Simulation summary

Pd6Zn2B, (111)-oriented film, around 9 Å in thickness, indices relative to the ordered structure's axes / vdW-DF-cx / electron work function: 4.76 eV
CaPd4Ga2Al (space group R-3m), (10-10) face, 5.0 Å slab / HSE06 / electron work function: 3.92 eV
In3AsS2 (space group Immm), (010) face, 11.1 Å slab / r2SCAN / electron work function: 3.90 eV
YAu3Ga2 (space group C2/m), (110) face, 8.5 Å slab / mBEEF / electron work function: 4.08 eV
AgInZrTe3 (space group P2_1/m), (010) face, 6.1 Å slab / HSE06 / electron work function: 4.99 eV
Ba8Pt3Pd2 (space group C2/m), (110) surface, 15.3 Å film / r²SCAN+rVV10+SOC (remark: doubtful: the differences between the cells may be largely numerical noise or rounding) / electron work function: 2.32 eV
SrNi2Si2 (space group I4/mmm), (101) face, 11.2 Å slab / PBEsol / electron work function: 4.43 eV
V2Sn (space group I4/mmm), (110) face, 6.9 Å slab / HSE06 / electron work function: 4.56 eV
Ba2In3Bi2 (space group C2/m), (100) face, 5.8 Å slab / HSE12s (remark: doubtful: the k-mesh, or the interpolation on it, may be too coarse) / electron work function: 3.18 eV
1T-HfTe2, two-dimensional (2D) nanosheet, thickness of 2 layers / LDA (remark: doubtful) / electron work function: 5.03 eV
La2NiCuGe2 (space group P-6m2), (11-20) face, 4.2 Å slab / HSE06 / electron work function: 3.80 eV
Fe3Co2Ni3 (space group P4mm), (110) face, 8.6 Å slab / r2SCAN / electron work function: 4.46 eV
Ag3Cu7 (space group P4/mmm), (101) face, 8.4 Å slab / PBEsol / electron work function: 4.46 eV
RhPt3 (space group R-3m), (11-20) face, 4.1 Å slab / r²SCAN+SOC / electron work function: 5.07 eV
SrCuBi (space group P6_3/mmc), (11-20) face, 6.9 Å slab / GAM / electron work function: 3.73 eV
Ba2Ca3Ag2 (space group C2/m), (110) face, 8.4 Å slab / optB86b-vdW / electron work function: 2.76 eV
Y4TaN5 (space group I4), (110) face, 5.3 Å slab / PBEsol / electron work function: 2.48 eV
Co2PdNi2 (space group I4/mmm), (101) face, 10.0 Å slab / PBEsol / electron work function: 4.64 eV
Mg6InGa5 (space group C2/m), (010) surface, 6.4 Å film / HSEsol / electron work function: 3.88 eV
YTaN2 (space group Pnma), (010) face, 8.0 Å slab / PBEsol / electron work function: 3.47 eV
Sc6Ga2N (space group Fm-3m), (111) face, 5.0 Å slab / r2SCAN / electron work function: 3.97 eV
Pu2Ni2In (space group P4/mbm), (100) face, 3.5 Å slab / r2SCAN (remark: not the ground state) / electron work function: 2.71 eV
ordered Ba0.5Sr0.5, (10-10)-oriented film, ~11 Å thick, outermost Ba replaced by Ca / r2SCAN / electron work function: 2.62 eV
Au8Ag3Al2 (space group Cmmm), (010) face, 14.9 Å slab / r2SCAN (remark: doubtful) / electron work function: 4.34 eV